DFT results

Q: What does MACE-MPA-0 (machine-learned potential) give for NaLiTe [P4/nmm]?
A: The second-order elastic constant C$_{44}$ is 11.88 GPa, the VRH Poisson's ratio is 0.259, the v$_L$ (polycrystal) is 3.596 km s⁻¹, the shear sound speed (polycrystalline) is 2.051 km s⁻¹ and the Debye temperature (elastic) is 231.4 K.

Q: What does LDA give for Zn$_2$Ga$_3$ScO$_8$ [R$\bar{3}$m] (remark: doubtful)?
A: The hole eff. mass (directional harmonic avg.) is 1.423 m_0.

Task: estimate the SevenNet-l3i5 (machine-learned potential) result for Y6Ge3Se2S [C2/m].
Answer: lowest ω$_{opt}$(Γ) (< 0 if imaginary) 70.67 cm⁻¹

Q: What does PBEsol give for Th$_2$NAsO [P3m1] (biaxial ε$_∥$ = +1%, (0001) plane)?
A: The lowest ω$_{opt}$(Γ) (< 0 if imaginary) is 92.00 cm⁻¹.

Q: What does PBEsol give for Sr$_5$EuMg$_2$Ag$_4$ [I4/mmm]?
A: The compression modulus is 29 GPa.

Q: What does evGW@r2SCAN give for B$_4$P$_3$N [Imm2] (biaxial ε$_∥$ = +3%, (010) plane)?
A: The computed bandgap energy is 1.17 eV.

Task: estimate the r2SCAN+rVV10 result for HfScCoNi [Amm2].
Answer: cell volume per atom 15.6 Å³ per atom

Task: estimate the LC-ωPBE result for ordered K$_{0.25}$Na$_{0.25}$Li$_{0.5}$BeP [C2/m].
Answer: compression modulus 59 GPa